According to rev-vdW-DF2, the elementary step CHCC* + * → CCC* + H* on Mo(111) has a C-H distance in the transition state (breaking bond) of 1.56 Å, a magnitude of the transition state's imaginary frequency (rigid slab) of 815 cm-1, a net Bader charge on the adsorbate in the transition state of -2.18 e and a zero-point correction to the forward barrier of -0.11 eV.

According to rev-vdW-DF2, the reaction CH2N* → HCN* + H* on Ni/Si-terminated NiSi(010) (axes b < a < c) has a C-H distance in the transition state (breaking bond) of 1.54 Å, a magnitude of the transition state's imaginary frequency (rigid slab) of 526 cm-1, a net Bader charge on the adsorbate in the transition state of -1.51 e and a zero-point correction to the forward barrier of -0.19 eV.

At the rev-vdW-DF2 level, the reaction CH3CHC* → CH2CHC* + H* on Ir(211) shows a C-H distance in the transition state (breaking bond) of 1.43 Å, a magnitude of the transition state's imaginary frequency (rigid slab) of 706 cm-1, a net Bader charge on the adsorbate in the transition state of -0.32 e and a zero-point correction to the forward barrier of -0.13 eV.

At the rev-vdW-DF2 level, the elementary step CH3CH2CHC* + * → CH3CHCHC* + H* on Co(0001) shows a C-H distance in the transition state (breaking bond) of 1.46 Å, a magnitude of the transition state's imaginary frequency (rigid slab) of 676 cm-1, a net Bader charge on the adsorbate in the transition state of -0.60 e and a zero-point correction to the forward barrier of -0.15 eV.

At the rev-vdW-DF2 level, the reaction CHCHCCH* → CHCCHC* + H* on Ru(10-11) shows a C-H distance in the transition state (breaking bond) of 1.65 Å, a magnitude of the transition state's imaginary frequency (rigid slab) of 789 cm-1, a net Bader charge on the adsorbate in the transition state of -1.02 e and a zero-point correction to the forward barrier of -0.13 eV.

At the rev-vdW-DF2 level, the dissociation of adsorbed Rh(acac)3 into adsorbed Rh(CH3C(O)CHC(CH2)O)(acac)2 and adsorbed H on Rh(111) (acac: acetylacetonate) shows a C-H distance in the transition state (breaking bond) of 1.39 Å, a magnitude of the transition state's imaginary frequency (rigid slab) of 681 cm-1, a net Bader charge on the adsorbate in the transition state of -0.64 e and a zero-point correction to the forward barrier of -0.14 eV.

According to rev-vdW-DF2, the reaction Ni(CH2CHCH2)(Cp)* → Ni(CH2CHCH)(Cp)* + H* on Si-terminated NiSi2(111) has a C-H distance in the transition state (breaking bond) of 1.64 Å, a magnitude of the transition state's imaginary frequency (rigid slab) of 764 cm-1, a net Bader charge on the adsorbate in the transition state of -1.02 e and a zero-point correction to the forward barrier of -0.17 eV.

According to rev-vdW-DF2, the reaction CH3CH(O)CH2NCH* → CH3CH(O)CH2NC* + H* on Ni-terminated δ-Ni2Si(100) (axes b < a < c) has a C-H distance in the transition state (breaking bond) of 1.56 Å, a magnitude of the transition state's imaginary frequency (rigid slab) of 640 cm-1, a net Bader charge on the adsorbate in the transition state of -1.43 e and a zero-point correction to the forward barrier of -0.17 eV.

At the rev-vdW-DF2 level, CH2CHCHC* → CHCHCHC* + H* on the Si-terminated Mo3Si(110) surface shows a C-H distance in the transition state (breaking bond) of 1.69 Å, a magnitude of the transition state's imaginary frequency (rigid slab) of 825 cm-1, a net Bader charge on the adsorbate in the transition state of -2.22 e and a zero-point correction to the forward barrier of -0.14 eV.

At the rev-vdW-DF2 level, the reaction CH2CH* → C2H2* + H* on Cu(111) shows a C-H distance in the transition state (breaking bond) of 1.56 Å, a magnitude of the transition state's imaginary frequency (rigid slab) of 914 cm-1, a net Bader charge on the adsorbate in the transition state of -0.68 e and a zero-point correction to the forward barrier of -0.16 eV.

According to rev-vdW-DF2, the reaction Co(acac)* → Co(CH3C(O)CHC(CH2)O)* + H* on Co/Si-terminated CoSi(100) (acac: acetylacetonate) has a C-H distance in the transition state (breaking bond) of 1.56 Å, a magnitude of the transition state's imaginary frequency (rigid slab) of 649 cm-1, a net Bader charge on the adsorbate in the transition state of -1.06 e and a zero-point correction to the forward barrier of -0.12 eV.

According to rev-vdW-DF2, the reaction CHNH2* → CNH2* + H* on Si-terminated HfSi(210) (axes b < c < a) has a C-H distance in the transition state (breaking bond) of 1.72 Å, a magnitude of the transition state's imaginary frequency (rigid slab) of 970 cm-1, a net Bader charge on the adsorbate in the transition state of -1.43 e and a zero-point correction to the forward barrier of -0.15 eV.

According to rev-vdW-DF2, CH3CH2CH2CH2(a) → CH3CH2CH2CH(a) + H(a) on TiN(100)-N/Ti has a C-H distance in the transition state (breaking bond) of 1.84 Å, a magnitude of the transition state's imaginary frequency (rigid slab) of 584 cm-1, a net Bader charge on the adsorbate in the transition state of -0.13 e and a zero-point correction to the forward barrier of -0.10 eV.

According to rev-vdW-DF2, CH3CH2CH* → CH3CH2C* + H* on the Al-terminated RuAl(100) surface has a C-H distance in the transition state (breaking bond) of 1.94 Å, a magnitude of the transition state's imaginary frequency (rigid slab) of 590 cm-1, a net Bader charge on the adsorbate in the transition state of -1.75 e and a zero-point correction to the forward barrier of -0.15 eV.

According to rev-vdW-DF2, the reaction Co(tmeda)* → Co(CH3N(CH3)CH2CHN(CH3)CH3)* + H* on Al/Co-terminated CoAl(110) (tmeda: tetramethylethylenediamine) (remark: the barrier may be too low, as DFT didn't follow the whole path) has a C-H distance in the transition state (breaking bond) of 1.41 Å, a magnitude of the transition state's imaginary frequency (rigid slab) of 805 cm-1, a net Bader charge on the adsorbate in the transition state of -0.33 e and a zero-point correction to the forward barrier of -0.17 eV.

According to rev-vdW-DF2, the reaction CH3C* → CH2C* + H* on Si-terminated C49-TiSi2(021) (axes a < c < b) has a C-H distance in the transition state (breaking bond) of 1.48 Å, a magnitude of the transition state's imaginary frequency (rigid slab) of 821 cm-1, a net Bader charge on the adsorbate in the transition state of -1.50 e and a zero-point correction to the forward barrier of -0.14 eV.

According to rev-vdW-DF2, CH3CH2CH3* dissociation into CH3CH2CH2* + H* on ScSi(010) (Sc/Si termination, c < a < b setting) (remark: the program warned about an electronic state) has a C-H distance in the transition state (breaking bond) of 1.73 Å, a magnitude of the transition state's imaginary frequency (rigid slab) of 1005 cm-1, a net Bader charge on the adsorbate in the transition state of -0.73 e and a zero-point correction to the forward barrier of -0.22 eV.